Task: estimate the rev-vdW-DF2 result for germanium substituting for a single silicon atom 3.5 Å beneath the nickel-terminated (100) surface of delta-Ni2Si (axes b < a < c) (remark: this method missed its lab check on pure metals; the clean slab may be magnetic).
Answer: substitutional energy of Ge at the Si site (μ_Ge and μ_Si from the pure solids) 0.74 eV

Q: What does BEEF-vdW on rescaled rev-vdW-DF2 geometries give for substitutional Zn on one Si site 1.5 Å below the Si-terminated IrSi(011) surface (axes b < a < c) (remark: the same calculation in rev-vdW-DF2 missed its lab check on pure metals)?
A: The substitutional energy of Zn at the Si site (μ_Zn and μ_Si from the pure solids) is 1.71 eV and the energy of segregation from the corresponding site 4.5 Å deep to this site (negative if favorable) is 0.03 eV.

Q: What does r2SCAN+rVV10 on rescaled rev-vdW-DF2 geometries give for Cl-substituted Mo(100) (one host atom replaced in the top layer) (Cl relaxes off the site) (remark: the same calculation in rev-vdW-DF2 missed its lab check on pure metals; run without spin, though it may be magnetic; metastable, as the impurity lies lower away from the site)?
A: The substitution energy ΔE_sub (Cl source: HCl gas minus 0.5 H2, Mo sink: solid Mo) is -1.15 eV and the energy of segregation from the corresponding site 4.6 Å deep to this site (negative if favorable) is -5.63 eV.

Task: estimate the rev-vdW-DF2 result for substitutional Pt at a site 1.8 Å below the Ir(100) surface (remark: this method missed its lab check on pure metals; the real surface reconstructs, unlike this one).
Answer: substitutional energy of Pt at the Ir site (μ_Pt and μ_Ir from the pure solids) 0.34 eV and energy of segregation from the corresponding site 3.8 Å deep to this site (negative if favorable) 0.16 eV

Q: What does RPBE on rescaled rev-vdW-DF2 geometries give for C in place of one Si atom 0.3 Å below the Si-terminated C49-TiSi2(021) surface (axes a < c < b, C relaxes off the site) (remark: the same calculation in rev-vdW-DF2 missed its lab check on pure metals; the real surface would probably be partly covered by its own adatoms)?
A: The substitution energy E_subst with CH4 gas minus 2 H2 as the C source and solid Si as the Si sink is 3.03 eV and the energy of segregation from the corresponding site 5.1 Å deep to this site (negative if favorable) is -1.45 eV.

Task: estimate the r2SCAN+rVV10 on rescaled rev-vdW-DF2 geometries result for Zr in place of one Si atom in the top plane of the Si-terminated tetragonal MoSi2(112) surface (remark: the same calculation in rev-vdW-DF2 missed its lab check on pure metals).
Answer: substitutional energy of Zr at the Si site (μ_Zr and μ_Si from the pure solids) -0.40 eV and energy of segregation from the corresponding site 4.4 Å deep to this site (negative if favorable) -1.77 eV

Q: What does PBEsol on r2SCAN geometries give for substitutional Rh on the Ru site in amorphous Ru50Ta50 (mean over sites) (remark: not checked against measurements; a learned potential made the glass; only 2 sites gave a value)?
A: The substitution energy with bulk Rh and bulk Ru as reference states is -0.45 eV.

Q: What does r2SCAN+rVV10 on rescaled rev-vdW-DF2 geometries give for the H_Al defect 4.2 Å beneath the Al/Ni-terminated (110) surface of NiAl (H sits at the side of the vacancy, whose formation is included) (remark: the same calculation in rev-vdW-DF2 missed its lab check on pure metals)?
A: The substitution energy (H taken from gaseous ½ H2, Al returned to solid Al) is 2.80 eV.

Task: estimate the BEEF-vdW on rescaled rev-vdW-DF2 geometries result for substitutional Br at a site 2.3 Å below the Pt(111) surface (remark: the same calculation in rev-vdW-DF2 missed its lab check on pure metals).
Answer: substitution energy ΔE_sub (Br source: HBr gas minus 0.5 H2, Pt sink: solid Pt) 2.72 eV and energy of segregation from the corresponding site 4.6 Å deep to this site (negative if favorable) -0.28 eV

Task: estimate the BEEF-vdW on rescaled rev-vdW-DF2 geometries result for Ag-substituted Pd(100) (one host atom replaced in the top layer) (remark: the same calculation in rev-vdW-DF2 missed its lab check on pure metals).
Answer: substitutional energy of Ag at the Pd site (μ_Ag and μ_Pd from the pure solids) -0.40 eV and energy of segregation from the corresponding site 3.9 Å deep to this site (negative if favorable) -0.34 eV

Q: What does BEEF-vdW on rescaled rev-vdW-DF2 geometries give for substitutional As at a site 1.8 Å below the Cu(100) surface (remark: the same calculation in rev-vdW-DF2 missed its lab check on pure metals)?
A: The substitution energy of As for Cu (As referenced to gas-phase AsH3 minus 3/2 H2, Cu to solid Cu) is -0.30 eV and the energy of segregation from the corresponding site 5.4 Å deep to this site (negative if favorable) is 0.22 eV.

Q: What does r2SCAN+rVV10 on rescaled rev-vdW-DF2 geometries give for the O_Al defect 2.2 Å beneath the Al/Rh-terminated (110) surface of RhAl (O relaxes off the site) (remark: the same calculation in rev-vdW-DF2 missed its lab check on pure metals; metastable, as the impurity lies over 1 eV lower away from the site)?
A: The substitution energy ΔE_sub (O reservoir: H2O gas minus H2, Al reservoir: solid Al) is 5.84 eV and the energy of segregation from the corresponding site 4.3 Å deep to this site (negative if favorable) is 0.31 eV.

Q: What does BEEF-vdW on rescaled rev-vdW-DF2 geometries give for F in place of one Ta atom 0.9 Å below the N-terminated ε-TaN(10-11) surface (F relaxes off the site) (remark: the same calculation in rev-vdW-DF2 missed its lab check on pure metals; metastable, as the impurity lies over 1 eV lower away from the site)?
A: The substitution energy ΔE_sub (F source: HF gas minus 0.5 H2, Ta sink: solid Ta) is 1.29 eV and the energy of segregation from the corresponding site 3.3 Å deep to this site (negative if favorable) is -2.89 eV.

Q: What does r2SCAN+rVV10 on rescaled rev-vdW-DF2 geometries give for substitutional Cu at a site 4.2 Å below the Ru(0001) surface (remark: the same calculation in rev-vdW-DF2 missed its lab check on pure metals)?
A: The substitutional energy of Cu at the Ru site (μ_Cu and μ_Ru from the pure solids) is 0.83 eV.

Task: estimate the BEEF-vdW on rescaled rev-vdW-DF2 geometries result for the Si/Ti-terminated (210) face of TiSi with one oxygen atom substituted at a top-layer silicon site (axes b < c < a) (remark: the same calculation in rev-vdW-DF2 missed its lab check on pure metals).
Answer: substitution energy ΔE_sub (O reservoir: H2O gas minus H2, Si reservoir: solid Si) -0.19 eV and energy of segregation from the corresponding site 5.0 Å deep to this site (negative if favorable) -0.95 eV

Task: estimate the r2SCAN+rVV10 on rescaled rev-vdW-DF2 geometries result for the Mg_Si defect 4.2 Å beneath the Si-terminated MnP-type RhSi(011) surface (axes b < a < c) (remark: the same calculation in rev-vdW-DF2 missed its lab check on pure metals).
Answer: substitutional energy of Mg at the Si site (μ_Mg and μ_Si from the pure solids) 1.63 eV

Q: What does PBEsol on r2SCAN geometries give for substitutional Cu on the Ta site in amorphous Ta39Al14N47 (mean over sites) (remark: not checked against measurements; a learned potential made the glass)?
A: The substitution energy with bulk Cu and bulk Ta as reference states is 2.04 eV.

Q: What does PBEsol on r2SCAN geometries give for substitutional Pt on the Ta site in amorphous Ta2N (mean over sites) (remark: not checked against measurements; a learned potential made the glass)?
A: The substitution energy with bulk Pt and bulk Ta as reference states is 1.32 eV.

Q: What does r2SCAN+rVV10 on rescaled rev-vdW-DF2 geometries give for S in place of one Si atom 2.5 Å below the Si-terminated tetragonal WSi2(112) surface (remark: the same calculation in rev-vdW-DF2 missed its lab check on pure metals)?
A: The substitution energy ΔE_sub (S reservoir: H2S gas minus H2, Si reservoir: solid Si) is 1.17 eV and the energy of segregation from the corresponding site 4.4 Å deep to this site (negative if favorable) is -0.05 eV.

Q: What does BEEF-vdW on rescaled rev-vdW-DF2 geometries give for substitutional Br on one Si site 6.1 Å below the Si-terminated CoSi2(111) surface (remark: the same calculation in rev-vdW-DF2 missed its lab check on pure metals; the thin clean slab is slightly more stable with its upper planes slid)?
A: The substitution energy ΔE_sub (Br source: HBr gas minus 0.5 H2, Si sink: solid Si) is 3.42 eV.

Task: estimate the r2SCAN+rVV10 on rescaled rev-vdW-DF2 geometries result for Sn substituting for one Al atom at a depth of 5.5 Å in Al-terminated γ-TiAl(110) (indices of the four-atom cell) (remark: the same calculation in rev-vdW-DF2 missed its lab check on pure metals; the slab may have a lower magnetic state).
Answer: formation energy of substitutional Sn on the Al site (relative to bulk solid α-Sn and Al) 0.22 eV

Task: estimate the BEEF-vdW on rescaled rev-vdW-DF2 geometries result for substitutional Sn at the Ir site 4.4 Å below the Al/Ir-terminated IrAl(110) surface (remark: the same calculation in rev-vdW-DF2 missed its lab check on pure metals).
Answer: formation energy of substitutional Sn on the Ir site (relative to bulk solid α-Sn and Ir) 4.10 eV

Q: What does BEEF-vdW on rescaled rev-vdW-DF2 geometries give for substitutional W at the Si site 3.0 Å below the Co/Si-terminated CoSi(100) surface (remark: the same calculation in rev-vdW-DF2 missed its lab check on pure metals; the clean slab may be magnetic)?
A: The substitutional energy of W at the Si site (μ_W and μ_Si from the pure solids) is 2.12 eV.

Task: estimate the RPBE on rescaled rev-vdW-DF2 geometries result for one Hf atom filling a single Ta vacancy 4.0 Å beneath the Al-terminated (110) facet of Al3Ta (remark: the same calculation in rev-vdW-DF2 missed its lab check on pure metals).
Answer: substitutional energy of Hf at the Ta site (μ_Hf and μ_Ta from the pure solids) -0.14 eV

Q: What does rev-vdW-DF2 give for P in place of one Ni atom 4.0 Å below the Ni/Si-terminated NiSi(111) surface (axes b < a < c) (remark: this method missed its lab check on pure metals)?
A: The substitution energy of P for Ni (P referenced to gas-phase PH3 minus 3/2 H2, Ni to ferromagnetic bulk Ni) is 2.26 eV.

Task: estimate the RPBE on rescaled rev-vdW-DF2 geometries result for one C atom filling a single Pt vacancy 1.0 Å beneath the Si-terminated (011) facet of PtSi (axes b < a < c, C relaxes off the site) (remark: the same calculation in rev-vdW-DF2 missed its lab check on pure metals).
Answer: substitution energy E_subst with CH4 gas minus 2 H2 as the C source and solid Pt as the Pt sink 4.36 eV and energy of segregation from the corresponding site 4.0 Å deep to this site (negative if favorable) 0.14 eV

Task: estimate the RPBE on rescaled rev-vdW-DF2 geometries result for substitutional Ta at a top-layer Si site of the Si-terminated Mo3Si(110) surface (remark: the same calculation in rev-vdW-DF2 missed its lab check on pure metals).
Answer: substitutional energy of Ta at the Si site (μ_Ta and μ_Si from the pure solids) 2.32 eV and energy of segregation from the corresponding site 3.2 Å deep to this site (negative if favorable) 0.65 eV

Q: What does DFT (r2SCAN) give for W on Ta's site in amorphous Ta75Si25 (mean over sites) (remark: not checked against measurements; a learned potential made the glass)?
A: The substitution energy with bulk W and bulk Ta as reference states is 0.11 eV.

Q: What does rev-vdW-DF2 give for Ta-substituted Rh(100) (one host atom replaced in the top layer) (remark: this method missed its lab check on pure metals)?
A: The substitutional energy of Ta at the Rh site (μ_Ta and μ_Rh from the pure solids) is -1.44 eV and the energy of segregation from the corresponding site 3.7 Å deep to this site (negative if favorable) is 0.43 eV.

Task: estimate the rev-vdW-DF2 result for substitutional Ti at a top-layer Al site of the Al-terminated Al3Ti(110) surface (remark: this method missed its lab check on pure metals).
Answer: substitutional energy of Ti at the Al site (μ_Ti and μ_Al from the pure solids) 1.16 eV and energy of segregation from the corresponding site 5.4 Å deep to this site (negative if favorable) 0.38 eV

Q: What does r2SCAN+rVV10 on rescaled rev-vdW-DF2 geometries give for Br in place of one N atom in the top plane of the TiN(100) surface (Br relaxes off the site) (remark: the same calculation in rev-vdW-DF2 missed its lab check on pure metals)?
A: The substitution energy (Br taken from gaseous HBr minus ½ H2, N returned to gaseous NH3 minus 3/2 H2) is -0.44 eV and the energy of segregation from the corresponding site 4.3 Å deep to this site (negative if favorable) is -7.20 eV.

Q: What does r2SCAN+rVV10 on rescaled rev-vdW-DF2 geometries give for one As atom filling a single Ta vacancy 1.2 Å beneath the Si-terminated (10-12) facet of TaSi2 (remark: the same calculation in rev-vdW-DF2 missed its lab check on pure metals; metastable, as the impurity lies lower away from the site)?
A: The substitution energy of As for Ta (As referenced to gas-phase AsH3 minus 3/2 H2, Ta to solid Ta) is 2.28 eV.